## reaction Ru(EtCp)2* + O* → Ru(cyclo[C(CHCH3)CHCHCHCH])(EtCp)* + OH* on Ru(0001) precovered with 7.5 O per nm², periodic surface cell of 1.59 square nanometres
harmonic transition-state theory on r2SCAN+rVV10//rev-vdW-DF2 results
remark: the same calculation in rev-vdW-DF2 missed its lab check on clean surfaces' barriers; may be too fast, as any rise to the separated fragments isn't counted
log10 of the forward rate constant in s⁻¹ at 200 °C, per site at unit coverages: -1.7
log10 of the forward rate constant in s⁻¹ at 300 °C, per site at unit coverages: 0.9
log10 of the forward rate constant in s⁻¹ at 400 °C, per site at unit coverages: 2.8

## cyclo[CH₂CH₂CH₂CH₂CH₂]_ads → cyclo[CH₂CH₂CH₂CH₂CH]_ads + H_ads at the molybdenum (110) surface
harmonic transition-state theory on RPBE//rev-vdW-DF2 results
remark: the reactant is unbound in this method, so this means little
base-10 logarithm of the forward reaction rate constant in s⁻¹ at 200 °C: 3.6
base-10 logarithm of the forward reaction rate constant in s⁻¹ at 300 °C: 5.0
base-10 logarithm of the forward reaction rate constant in s⁻¹ at 400 °C: 6.0

## cyclo[CH₂CH₂CH₂CH₂CHCH]_ads → cyclo[CH₂CH₂CH₂CHCHCH]_ads + H_ads at the iridium (211) surface
harmonic transition-state theory on RPBE//rev-vdW-DF2 results
base-10 logarithm of the forward reaction rate constant in s⁻¹ at 200 °C: 11.9
base-10 logarithm of the forward reaction rate constant in s⁻¹ at 300 °C: 12.1
base-10 logarithm of the forward reaction rate constant in s⁻¹ at 400 °C: 12.3
lg(k_rev/s⁻¹) at 300 °C, site-normalised, unit coverages: 4.2
log10 γ at 300 °C, γ = reaction probability per gas-surface collision: 0.0

## reaction RhO(EtCp)* → Rh(EtCp)* + O* on Rh(111)
harmonic transition-state theory on r2SCAN+rVV10//rev-vdW-DF2 results
remark: the same calculation in rev-vdW-DF2 missed its lab check on barriers; the slab's lower magnetic state isn't used
base-10 logarithm of the forward reaction rate constant in s⁻¹ at 200 °C: 11.7
base-10 logarithm of the forward reaction rate constant in s⁻¹ at 300 °C: 11.9
base-10 logarithm of the forward reaction rate constant in s⁻¹ at 400 °C: 12.1
lg(k_rev/s⁻¹) at 300 °C, site-normalised, unit coverages: 9.2